First-principles data

At the r²SCAN level, FeRuP2 (Imm2) shows an average volume per atom of 12.6 Å3/atom.
According to optPBE-vdW, VMoGe4 (Cmme) (superlattice, 2/2 stacking) has a DOS within ~0.4 eV of E_F of 0.407 states/eV per atom.
According to DFT-LDA, Sc2NiPd (P4/mmm) (1 + 1 superlattice) has a calculated electronic band gap of 0.00 eV.
According to HSE, BaSrMg2O8 (C2) (2 + 2 superlattice) has a mean separation ⟨d⟩ between strontium and its 8 closest neighbors of 2.534 Å and a mean separation ⟨d⟩ between barium and its 8 closest neighbors of 2.653 Å.
According to PET-MAD-S 1.6 (machine-learned potential), InGaBiAs (Pmm2) (1 + 1 superlattice) has a Debye temperature (elastic) of 206.6 K.
At the HSE level, CaIrO3 (Cmcm) (remark: doubtful) shows a spin polarization near the Fermi level of -93.41 %.
At the SCAN+rVV10 level, LaBr2I (P21/m) shows a calculated electronic band gap of 3.07 eV.
At the HSE level, KHSO3 (P-1) shows a calculated electronic band gap of 6.45 eV.